DFT results

Formula; Symmetry; System; Theory; Remark; Result; measured
HfSi5C6; R3; -; PET-OMAD-S (machine-learned potential); -; "elastic tensor component C44 124.2 GPa; ν_VRH 0.240; longitudinal sound speed in the polycrystalline material 8.575 km/s; transverse sound velocity vt of the polycrystalline aggregate 5.013 km/s; Debye temperature from elastic constants 741.0 K"; -
InGa₃NAs₃; No. 6; +3% (010) biaxial strain; HSEsol; -; "density of electronic states g(E) within roughly 0.2 eV on either side of the Fermi level 0.032 states/eV per atom; strain energy per atom 21.44 meV atom⁻¹; direction-averaged in-plane stress σip (positive for tension) 5.422 GPa"; -
YCo₂SiAs; No. 107; -; HSE; -; net magnetic moment μ 0.34 μ_B/atom; -
h-BN; -; [112̄0]–[11̄00] shear strain: +1.5%; HISS; -; calculated band gap 6.17 eV; unstrained BN (hexagonal, P63/mmc): band gap = 6.4 eV (approximate)
Lu₂IrNi₃; No. 166; in the Sc₂IrNi₃ lattice; r²SCAN; -; density of electronic states g(E) within roughly 0.2 eV on either side of the Fermi level 0.827 states/eV per atom; -
ScNbMn₂; No. 123; -; PET-OMat-S (machine-learned potential); without LO-TO splitting; highest Γ-point phonon frequency 234 cm^-1; -
K₂CaH₃F; No. 71; -; PET-MAD-S 1.6 (machine-learned potential); -; lowest zone-center optical phonon frequency (negative if imaginary) 60.63 cm^-1; -
MgPb₂SnTe₄; No. 12; at a pressure of 3 GPa; LDA (VWN); -; calculated minimum direct band gap 0.545 eV; -
RuRh4Ga5; P4/mmm; -; LDA; -; formation enthalpy -0.65 eV atom⁻¹; -
MoCu₂Ni; No. 123; -; r²SCAN; doubtful: a missing or small moment may come from starting with too little spin, or none; "crystallographic density Dx 9.336 g/cm^3; ⟨dNN⟩ 2.450 Å; a 3.465 Å; lattice constant c 4.174 Å; ⟨dNN⟩ (Cu site, 12-fold coordination) 2.625 Å"; -
Al₂SSe₂; No. 109; -; r²SCAN; -; formation enthalpy -1.06 eV atom⁻¹; -
ordered Hf₀.₇₅Zr₀.₂₅Se₂; No. 12; -; HSE; -; calculated minimum direct band gap 0.649 eV; -
Sr₂Al₃Ge; No. 187; -; optB86b-vdW; -; density of electronic states g(E) within roughly 0.2 eV on either side of the Fermi level 0.476 states/eV per atom; -
N; Immm; -; PBEsol on HSE06 bands + spin-orbit coupling; doubtful; electron mobility averaged over all directions at 300 K 10.01 cm2/V·s; -
NbNi₃; No. 69; -; PET-OMAD-S (machine-learned potential); -; "elastic tensor component C44 122.5 GPa; highest Γ-point phonon frequency of the simulation cell 260.9 cm^-1; ν_VRH 0.298; longitudinal sound speed in the polycrystalline material 6.048 km/s; transverse sound velocity vt of the polycrystalline aggregate 3.243 km/s; Debye temperature from elastic constants 472.2 K"; -
SrMg₂Bi₂; No. 164; -; HSE; without LO-TO splitting; highest Γ-point phonon frequency 231 cm^-1; -